DFT results

tetragonal Ba₂ZrHfO₆ [P4/mmm] by DFT-PBEsol (remark: doubtful) -> hole eff. mass (directional harmonic avg.) 1.210 m0
rhombohedral CdInAlO₄ [R3m] by DFT-PBEsol -> hole eff. mass (directional harmonic avg.) 2.666 m0
orthorhombic Al₅P₄As [Imm2] by PBE+D3(BJ) -> hole eff. mass (directional harmonic avg.) 0.446 m0
Mg6S4TeSe [P3] by PBE+D3(BJ) (remark: doubtful) -> hole eff. mass (directional harmonic avg.) 0.677 m0
NaScSTe [R3m] by DFT (LDA) -> hole eff. mass (directional harmonic avg.) 0.298 m0, arithmetic mean of the Voigt and Reuss shear moduli 30.54 GPa, VRH-averaged elastic modulus E 75.49 GPa, elastic constant C11 104.0 GPa, elastic constant C12 26.93 GPa
Ga4AlAs5 [Cm] by DFT (LDA) -> hole eff. mass (directional harmonic avg.) 0.088 m0
ScAlO3 [R3c] by DFT (r2SCAN) -> hole eff. mass (directional harmonic avg.) 1.095 m0
monoclinic MgCd₄ZnS₆ [Pm] by DFT (LDA) -> hole eff. mass (directional harmonic avg.) 0.368 m0
orthorhombic PbI₂ [Cmce], atomically thin sheet, 1-layer slab by rSCAN -> hole eff. mass (directional harmonic avg.) 1.153 m0
monoclinic YInSc₂Al₂N₆ [C2] by DFT-PBE -> hole eff. mass (directional harmonic avg.) 0.452 m0
monoclinic SnSSe [Cm], atomically thin sheet, 2 ML by DFT (LDA) -> hole eff. mass (directional harmonic avg.) 0.392 m0
triclinic SnGeSi₂O₈ [P1] by DFT-PBE -> hole eff. mass (directional harmonic avg.) 3.147 m0
tetragonal RbK₂TaO₈ [I4̄] by mBJ (remark: doubtful) -> hole eff. mass (directional harmonic avg.) 6.589 m0
GeSi3O8 [C2] by DFT-PBEsol -> hole eff. mass (directional harmonic avg.) 2.406 m0
orthorhombic HfSnS₄ [Imma] by DFT-PBEsol -> hole eff. mass (directional harmonic avg.) 0.322 m0
2H beta-GaSe, atomically thin sheet, 3 ML by GLLB-SC -> hole eff. mass (directional harmonic avg.) 2.921 m0